compound	symmetry	system	method	remark	result
germanium	-	substitutional bismuth impurity, q = +1, defect density 1×10²⁰ cm⁻³, without phonon-carrier scattering	PBEsol (partly with r2SCAN force constants) + T-matrix and Boltzmann transport	the same calculation in r2SCAN missed its lab check on dopants that give free carriers; the host's gap nearly or wholly closes in this functional	lattice thermal conductivity at 300 K with defect scattering from the mass difference only 32.8 W/(m K); lattice thermal conductivity at 300 K with defect scattering from force-constant changes only 43.6 W/(m K)
carbon	Fd3̄m	chromium interstitial, uncharged defects, concentration 1×10^20 cm^-3	PBEsol (partly with r2SCAN force constants) + T-matrix and Boltzmann transport	the same calculation in r2SCAN missed its lab check; from a small supercell, whose images affect the defect strongly; rough, as a distortion around the defect is nearly unstable	lattice thermal conductivity κL at 300 K with the defect modeled as a massless force-constant perturbation 287 W/(m K)
ZnInGaO4	R3m	W on Ga's site, ordered model, charge +3, no free-carrier scattering, 1e20 defects/cm³, averaged over directions	PBEsol (partly with r2SCAN force constants) + T-matrix and Boltzmann transport	the same calculation in r2SCAN missed its lab check on dopants that give free carriers; the real, disordered material conducts heat much less well	lattice thermal conductivity at 300 K with defect scattering from the mass difference only 20.2 W/(m K)
aluminium nitride	-	substitutional phosphorus on the nitrogen site, q = +1, S = 1/2, n_def = 1 × 10²⁰ cm⁻³, no scattering by free electrons or holes	r2SCAN + T-matrix and Boltzmann transport	this method missed its lab check on dopants that give free carriers; the defect's scattering is probably a little low; leaves out scattering by the defect's spin or reorientation	phonon thermal conductivity normal to the c-axis at 300 K 115 W/(m K); lattice thermal conductivity along the c axis at 300 K 108 W/(m K)
cubic boron monoarsenide	-	carbon interstitial, q = +1, 1 unpaired spin, without phonon-carrier scattering	r2SCAN + T-matrix and Boltzmann transport	this method missed its lab check on dopants that give free carriers; leaves out scattering by the defect's spin or reorientation	kL (300 K, defect conc. 1e17 cm⁻³) 1430 W/(m K); lattice component of the thermal conductivity at 300 K with 1 × 10¹⁸ defects per cm³ 1230 W/(m K); phonon thermal conductivity at 300 K and a defect density of 1 × 10¹⁹ cm⁻³ 591 W/(m K); 300 K lattice thermal conductivity at a defect density of 1E20 cm-3 158 W/(m K); lattice thermal conductivity at 300 K for a defect concentration of 1 × 10²¹ cm⁻³ 51.6 W/(m K)
zincblende carborundum	-	substitutional lead on the carbon site, charge-neutral	r2SCAN + T-matrix and Boltzmann transport	this method missed its lab check	kL (300 K, defect conc. 1e17 cm⁻³) 500 W/(m K); lattice component of the thermal conductivity at 300 K with 1 × 10¹⁸ defects per cm³ 474 W/(m K); phonon thermal conductivity at 300 K and a defect density of 1 × 10¹⁹ cm⁻³ 360 W/(m K); 300 K lattice thermal conductivity at a defect density of 1E20 cm-3 151 W/(m K)
zinc-blende GaP	F-43m	Na on Ga's site, charge -2, no free-carrier scattering	r2SCAN + T-matrix and Boltzmann transport	this method missed its lab check on dopants that give free carriers; the defect's scattering is probably a little low	kL (300 K, defect conc. 1e17 cm⁻³) 103 W/(m K); lattice component of the thermal conductivity at 300 K with 1 × 10¹⁸ defects per cm³ 94.1 W/(m K); phonon thermal conductivity at 300 K and a defect density of 1 × 10¹⁹ cm⁻³ 66.0 W/(m K); 300 K lattice thermal conductivity at a defect density of 1E20 cm-3 33.9 W/(m K); lattice thermal conductivity at 300 K for a defect concentration of 1 × 10²¹ cm⁻³ 13.6 W/(m K)
corundum-type gallia	-	substitutional tin on the gallium site, defects of charge +1 at 1×10²⁰ cm⁻³, no scattering by free electrons or holes, mean over crystal directions	HSE06 (partly with r2SCAN force constants) + T-matrix and Boltzmann transport	the same calculation in r2SCAN missed its lab check on dopants that give free carriers; the defect's scattering is probably a little low	κph at 300 K for a 20 nm phonon-boundary scattering length 5.53 W/(m K); κph at 300 K for a 100 nm phonon-boundary scattering length 8.36 W/(m K); κph at 300 K for a 1000 nm phonon-boundary scattering length 12.1 W/(m K)
zincblende Ge₀.₅Si₀.₅	-	substitutional tin on the germanium site, ordered cell, neutral defect	r2SCAN + T-matrix and Boltzmann transport	this method missed its lab check; the real, disordered material conducts heat much less well	kL (300 K, defect conc. 1e17 cm⁻³) 128 W/(m K); lattice component of the thermal conductivity at 300 K with 1 × 10¹⁸ defects per cm³ 126 W/(m K); phonon thermal conductivity at 300 K and a defect density of 1 × 10¹⁹ cm⁻³ 113 W/(m K); 300 K lattice thermal conductivity at a defect density of 1E20 cm-3 71.2 W/(m K); lattice thermal conductivity at 300 K for a defect concentration of 1 × 10²¹ cm⁻³ 30.3 W/(m K)
zinc-blende InP	F-43m	C on P's site, charge -1, no free-carrier scattering, 1e20 defects/cm³	HSE06 (partly with r2SCAN force constants) + T-matrix and Boltzmann transport	the same calculation in r2SCAN missed its lab check on dopants that give free carriers	lattice thermal conductivity at 300 K with defect scattering from the mass difference only 67.8 W/(m K)
magnesia	-	substitutional cadmium on the magnesium site, charge-neutral	HSE06 (partly with r2SCAN force constants) + T-matrix and Boltzmann transport	the same calculation in r2SCAN missed its lab check	kL (300 K, defect conc. 1e17 cm⁻³) 54.8 W/(m K); lattice component of the thermal conductivity at 300 K with 1 × 10¹⁸ defects per cm³ 54.6 W/(m K); phonon thermal conductivity at 300 K and a defect density of 1 × 10¹⁹ cm⁻³ 52.3 W/(m K); 300 K lattice thermal conductivity at a defect density of 1E20 cm-3 41.7 W/(m K); lattice thermal conductivity at 300 K for a defect concentration of 1 × 10²¹ cm⁻³ 19.7 W/(m K)
zinc(II) oxide	-	substitutional bismuth on the zinc site, q = +1, defect density 1×10²⁰ cm⁻³, without phonon-carrier scattering	PBEsol (partly with r2SCAN force constants) + T-matrix and Boltzmann transport	the same calculation in r2SCAN missed its lab check on dopants that give free carriers; the defect's scattering is probably a little low	phonon thermal conductivity normal to the c-axis at 300 K 22.0 W/(m K); lattice thermal conductivity along the c axis at 300 K 25.3 W/(m K)
baddeleyite-type hafnium dioxide	-	substitutional lithium on the hafnium site, defects of charge -3, no scattering by free electrons or holes, mean over crystal directions	r2SCAN + T-matrix and Boltzmann transport	this method missed its lab check on dopants that give free carriers; the defect's scattering is probably a little low; the host's anharmonic force constants fit less well than usual; rough, as an atom is too loosely held to be harmonic	kL (300 K, defect conc. 1e17 cm⁻³) 13.0 W/(m K); lattice component of the thermal conductivity at 300 K with 1 × 10¹⁸ defects per cm³ 13.0 W/(m K); phonon thermal conductivity at 300 K and a defect density of 1 × 10¹⁹ cm⁻³ 12.4 W/(m K); 300 K lattice thermal conductivity at a defect density of 1E20 cm-3 9.33 W/(m K); lattice thermal conductivity at 300 K for a defect concentration of 1 × 10²¹ cm⁻³ 4.28 W/(m K)
wurtzite GaN	P63mc	Sr on Ga's site, charge -1, no free-carrier scattering, 1e20 defects/cm³, averaged over directions	HSE06 (partly with r2SCAN force constants) + T-matrix and Boltzmann transport	the same calculation in r2SCAN missed its lab check on dopants that give free carriers; the defect's scattering is probably a little low; from a small supercell, whose images affect the defect strongly	κph at 300 K for a 20 nm phonon-boundary scattering length 16.4 W/(m K); κph at 300 K for a 100 nm phonon-boundary scattering length 35.0 W/(m K); κph at 300 K for a 1000 nm phonon-boundary scattering length 59.4 W/(m K)
aluminium arsenide	-	substitutional zinc on the aluminum site, q = -1, defect density 1×10²⁰ cm⁻³, without phonon-carrier scattering	PBEsol (partly with r2SCAN force constants) + T-matrix and Boltzmann transport	the same calculation in r2SCAN missed its lab check on dopants that give free carriers; the defect's scattering is probably a little low	κph at 300 K for a 20 nm phonon-boundary scattering length 6.72 W/(m K); κph at 300 K for a 100 nm phonon-boundary scattering length 14.6 W/(m K); κph at 300 K for a 1000 nm phonon-boundary scattering length 28.2 W/(m K)
β-trisilicon tetranitride	-	substitutional germanium on the silicon site, neutral defects, 1 × 10²⁰ cm⁻³, directionally averaged	PBEsol (partly with r2SCAN force constants) + T-matrix and Boltzmann transport	the same calculation in r2SCAN missed its lab check; this method makes the pure crystal's conductivity far too high	κph at 300 K for a 20 nm phonon-boundary scattering length 17.9 W/(m K); κph at 300 K for a 100 nm phonon-boundary scattering length 34.9 W/(m K); κph at 300 K for a 1000 nm phonon-boundary scattering length 60.8 W/(m K)
wurtzite beryllia	P6₃mc	substitutional hydrogen on the oxygen site, defects of charge +1 at 1×10²⁰ cm⁻³, no scattering by free electrons or holes, mean over crystal directions	r2SCAN + T-matrix and Boltzmann transport	this method missed its lab check on dopants that give free carriers; the defect's scattering is probably a little low	lattice thermal conductivity at 300 K with defect scattering from force-constant changes only 198 W/(m K)
indium(III) nitride	-	substitutional aluminum on the indium site, neutral defects, 1 × 10²⁰ cm⁻³, directionally averaged	PBEsol (partly with r2SCAN force constants) + T-matrix and Boltzmann transport	the same calculation in r2SCAN missed its lab check; the host's gap nearly or wholly closes in this functional	κph at 300 K for a 20 nm phonon-boundary scattering length 9.60 W/(m K); κph at 300 K for a 100 nm phonon-boundary scattering length 21.0 W/(m K); κph at 300 K for a 1000 nm phonon-boundary scattering length 40.4 W/(m K)
cubic aluminium phosphide	-	substitutional antimony on the aluminum site, q = +2, defect density 1×10²⁰ cm⁻³, without phonon-carrier scattering	r2SCAN + T-matrix and Boltzmann transport	this method missed its lab check on dopants that give free carriers	lattice thermal conductivity at 300 K with defect scattering from the mass difference only 46.3 W/(m K)
monoclinic ZrO2	P21/c	Mg on Zr's site, charge -2, no free-carrier scattering, 1e20 defects/cm³, averaged over directions	HSE06 (partly with r2SCAN force constants) + T-matrix and Boltzmann transport	the same calculation in r2SCAN missed its lab check on dopants that give free carriers; the defect's scattering is probably a little low; the host's anharmonic force constants fit less well than usual	lattice thermal conductivity at 300 K with defect scattering from force-constant changes only 8.91 W/(m K)
bixbyite indium sesquioxide	-	substitutional arsenic on the oxygen site, 1E20 defects/cm3 of charge +1, As relaxes away from the ideal site, phonon scattering by carriers not included	r2SCAN + T-matrix and Boltzmann transport	this method missed its lab check on dopants that give free carriers	lattice thermal conductivity at 300 K with defect scattering from the mass difference only 13.1 W/(m K)
sapphire (aluminium oxide)	-	substitutional potassium on the aluminum site, 1E20 defects/cm3 of charge -2, K relaxes away from the ideal site, no phonon scattering by carriers, direction-averaged	HSE06 (partly with r2SCAN force constants) + T-matrix and Boltzmann transport	the same calculation in r2SCAN missed its lab check on dopants that give free carriers; the defect's scattering is probably a little low	lattice thermal conductivity at 300 K with defect scattering from force-constant changes only 28.9 W/(m K)
zincblende boron nitride	-	magnesium interstitial, +2 charge state, excluding phonon scattering by free carriers	r2SCAN + T-matrix and Boltzmann transport	this method missed its lab check on dopants that give free carriers; the defect's scattering is probably a little low	kL (300 K, defect conc. 1e17 cm⁻³) 811 W/(m K); lattice component of the thermal conductivity at 300 K with 1 × 10¹⁸ defects per cm³ 780 W/(m K); phonon thermal conductivity at 300 K and a defect density of 1 × 10¹⁹ cm⁻³ 609 W/(m K); 300 K lattice thermal conductivity at a defect density of 1E20 cm-3 294 W/(m K); lattice thermal conductivity at 300 K for a defect concentration of 1 × 10²¹ cm⁻³ 110 W/(m K)
gallium(III) arsenide	-	substitutional oxygen on the arsenic site, q = +1, defect density 1×10²⁰ cm⁻³, without phonon-carrier scattering	PBEsol (partly with r2SCAN force constants) + T-matrix and Boltzmann transport	the same calculation in r2SCAN missed its lab check on dopants that give free carriers; the defect's scattering is probably a little low	κph at 300 K for a 20 nm phonon-boundary scattering length 4.57 W/(m K); κph at 300 K for a 100 nm phonon-boundary scattering length 8.02 W/(m K); κph at 300 K for a 1000 nm phonon-boundary scattering length 12.3 W/(m K)